DFT results

MoFeAs (Pnma) by r2SCAN meta-GGA => nearest neighbours (Fe–As) 2.31 Å, nearest neighbours (Mo–As) 2.56 Å
C14H16N2S2 (P21/c) by r²SCAN+rVV10 => nearest neighbours (C–H) 1.08 Å, nearest neighbours (C–N) 1.28 Å, nearest neighbours (C–C) 1.36 Å, nearest neighbours (C–S) 1.71 Å
Ti6PtSe2 (P-62m) by r2SCAN meta-GGA => nearest neighbours (Ti–Pt) 2.52 Å, nearest neighbours (Ti–Se) 2.61 Å
CsSm2CuS4 (Cmcm) by r²SCAN+rVV10 => nearest neighbours (Cu–S) 2.33 Å, nearest neighbours (Sm–S) 2.74 Å, nearest neighbours (Cs–S) 3.33 Å
Sc8Ru2Sn (Imm2) by r2SCAN meta-GGA => nearest neighbours (Sc–Ru) 2.58 Å, nearest neighbours (Sc–Sn) 2.88 Å
FeRh2Ir (Cm) by r2SCAN meta-GGA => nearest neighbours (Fe–Rh) 2.63 Å, nearest neighbours (Fe–Ir) 2.65 Å, nearest neighbours (Rh–Ir) 2.66 Å
C10H22N4O10 (C2) by r²SCAN+rVV10 => nearest neighbours (H–O) 0.97 Å, nearest neighbours (H–N) 1.03 Å, nearest neighbours (C–H) 1.08 Å, nearest neighbours (C–O) 1.25 Å, nearest neighbours (C–C) 1.39 Å
Cu2ScS3 (Cmmm) by r2SCAN meta-GGA => nearest neighbours (Cu–S) 2.29 Å, nearest neighbours (Sc–S) 2.53 Å
Mn3Cr3Nb2O16 (P1) by r²SCAN+U => nearest neighbours (Cr–O) 1.81 Å, nearest neighbours (Mn–O) 1.86 Å, nearest neighbours (Nb–O) 1.87 Å
C10H7Br5O2 (Cc) by r²SCAN+rVV10 => nearest neighbours (C–H) 1.09 Å, nearest neighbours (C–O) 1.21 Å, nearest neighbours (C–C) 1.40 Å, nearest neighbours (C–Br) 1.88 Å
La2MgCu4Ga3 (P-4m2) by r2SCAN meta-GGA => nearest neighbours (Cu–Ga) 2.41 Å, nearest neighbours (Mg–Cu) 2.56 Å, nearest neighbours (La–Cu) 3.19 Å
TlGd2CuS4 (Cmcm) by r2SCAN meta-GGA => nearest neighbours (Cu–S) 2.32 Å, nearest neighbours (Gd–S) 2.73 Å, nearest neighbours (Tl–S) 3.16 Å
Y3Rh2PtIn3 (P-62m) by r2SCAN meta-GGA => nearest neighbours (Pt–In) 2.77 Å, nearest neighbours (Rh–In) 2.82 Å, nearest neighbours (Y–Rh) 3.01 Å
Li4BeI6 (Cc) by r²SCAN+rVV10 => nearest neighbours (Be–I) 2.39 Å, nearest neighbours (Li–I) 2.79 Å
Y2NiGa7 (P4mm) by r2SCAN meta-GGA => nearest neighbours (Ni–Ga) 2.28 Å, nearest neighbours (Ga–Ga) 2.40 Å, nearest neighbours (Y–Ga) 3.09 Å
Fr3FeBr5 (Ibam) by r²SCAN+U+rVV10 => nearest neighbours (Fe–Br) 2.45 Å, nearest neighbours (Fr–Br) 3.61 Å
Na2Cu7O2(SeO3)4Cl4 (P-1) by r2SCAN meta-GGA => nearest neighbours (Se–O) 1.69 Å, nearest neighbours (Cu–O) 1.90 Å, nearest neighbours (Cu–Cl) 2.28 Å, nearest neighbours (Na–O) 2.28 Å
CaFeZr2N4 (Cmcm) by r2SCAN meta-GGA => nearest neighbours (Fe–N) 1.90 Å, nearest neighbours (Zr–N) 2.13 Å, nearest neighbours (Ca–N) 2.48 Å
U3Fe4Ge4 (Immm) by r2SCAN meta-GGA => nearest neighbours (Fe–Fe) 2.44 Å, nearest neighbours (Ge–Ge) 2.50 Å, nearest neighbours (Fe–Ge) 2.51 Å, nearest neighbours (U–Ge) 2.93 Å, nearest neighbours (U–Fe) 2.97 Å
PdPt8Cu2 (C2/m) by r2SCAN meta-GGA => nearest neighbours (Pt–Cu) 2.65 Å, nearest neighbours (Pt–Pt) 2.68 Å, nearest neighbours (Pd–Pt) 2.76 Å
CsSnVBr6 (P312) by r²SCAN+U+rVV10 => nearest neighbours (V–Br) 2.61 Å, nearest neighbours (Sn–Br) 2.81 Å, nearest neighbours (Cs–Br) 3.56 Å
NaMgRhH6 (F-43m) by r2SCAN meta-GGA => nearest neighbours (Rh–H) 1.64 Å, nearest neighbours (Mg–H) 2.40 Å, nearest neighbours (Na–H) 2.40 Å
Na2Mn2VTe6 (C2/m) by r²SCAN+rVV10 => nearest neighbours (Mn–Te) 2.75 Å, nearest neighbours (V–Te) 2.75 Å, nearest neighbours (Na–Te) 3.15 Å
ferroelectric diammonium sulfate by r²SCAN+rVV10 => nearest neighbours (N–H) 1.02 Å, nearest neighbours (S–O) 1.47 Å
Ba2RhPt3Sn4 (P-4m2) by r2SCAN meta-GGA => nearest neighbours (Pt–Sn) 2.68 Å, nearest neighbours (Rh–Sn) 2.68 Å, nearest neighbours (Ba–Rh) 3.54 Å
VBr3F6 (P-1) by r²SCAN+rVV10 => nearest neighbours (V–F) 1.74 Å, nearest neighbours (Br–F) 2.28 Å, nearest neighbours (Br–Br) 2.31 Å
Re3S4Br (P21/c) by r2SCAN meta-GGA => nearest neighbours (Re–S) 2.38 Å, nearest neighbours (Re–Br) 2.62 Å
MgHfPt4Si2 (Amm2) by r2SCAN meta-GGA => nearest neighbours (Pt–Si) 2.42 Å, nearest neighbours (Mg–Si) 2.73 Å, nearest neighbours (Hf–Si) 2.78 Å
La6Fe2Zn (Immm) by r2SCAN meta-GGA => nearest neighbours (Fe–Fe) 2.27 Å, nearest neighbours (La–Fe) 2.95 Å, nearest neighbours (La–Zn) 3.18 Å
Mg14HfCu (Amm2) by r2SCAN meta-GGA => nearest neighbours (Mg–Cu) 2.88 Å, nearest neighbours (Mg–Mg) 2.94 Å, nearest neighbours (Mg–Hf) 3.03 Å
MgAg8Ga2 (C2/m) by r2SCAN meta-GGA => nearest neighbours (Ag–Ga) 2.75 Å, nearest neighbours (Mg–Ag) 2.85 Å
Ca2NiIO6 (P21/c) by r²SCAN+U => nearest neighbours (I–O) 1.99 Å, nearest neighbours (Ni–O) 2.06 Å, nearest neighbours (Ca–O) 2.34 Å